Compound & Space group & Theory & Remark & Result \\
\hline
tetragonal NiCu & I4$_1$/amd, tetragonal & r2SCAN & - & μ_0M_s 0.26 T; spin polarization at E$_F$ -69 % \\
tetragonal Mn$_2$FeIr & I$\bar{4}$m2, tetragonal & r2SCAN & - & μ_0M_s 0.69 T; spin polarization at E$_F$ -14 % \\
hexagonal lithium iodide & P6$_3$mc, hexagonal & r2SCAN+SOC & - & VB spin splitting 0.00 meV; SOC-induced conduction-band spin splitting 0.00 meV \\
monoclinic CdS$_6$I$_2$ & C2/m, monoclinic & r2SCAN+rVV10 & - & V$_{zz}$ at the Cd nucleus 3.75 ×10²¹ V/m²; (V$_{xx}$ − V$_{yy}$)/V$_{zz}$ at the Cd site 0.22; V$_{zz}$ at the I nucleus -23.6 ×10²¹ V/m²; (V$_{xx}$ − V$_{yy}$)/V$_{zz}$ at the I site 0.38; I quadrupolar coupling constant C$_Q$ (absolute value) 392 MHz; highest NQR transition frequency for I 114 MHz \\
A-site-ordered perovskite Cu3Fe4HoO12 & #204 & HSE06 & 4f levels left out & calculated electronic band gap 2.05 eV \\
orthorhombic SrPtIn$_3$ & Pnma, orthorhombic & r2SCAN & - & V$_{zz}$ at the Sr nucleus 3.86 ×10²¹ V/m²; (V$_{xx}$ − V$_{yy}$)/V$_{zz}$ at the Sr site 0.63; Sr quadrupolar coupling constant C$_Q$ (absolute value) 28.4 MHz; highest NQR transition frequency for Sr 4.59 MHz \\
ScTi2O5 & Cc & r2SCAN+U & - & magnetic moment 0.12 μ_B/atom \\
tetragonal Li$_2$RuO$_4$ & P4$_1$22, tetragonal & r2SCAN & - & calculated electronic band gap 0.00 eV \\
Na3Ni5O10 & P-1 & r2SCAN+U & - & average volume per atom 10.6 A^3/atom \\
orthorhombic CrPd & Pnma, orthorhombic & r2SCAN & - & Cr 3d partial density of states at the Fermi level per eV per Cr atom 1.11; Pd 4d partial density of states at the Fermi level per eV per Pd atom 0.56 \\
tetragonal Pd$_6$PtCu & P4/mmm, tetragonal & r2SCAN & - & magnetic moment at the Pt site 0.38 μB; magnetic moment at the Cu site 0.04 μB \\
rock salt erbium monoantimonide & - & r2SCAN+rVV10 & 4f levels left out & calculated E$_g$ (with SOC) 0.00 eV \\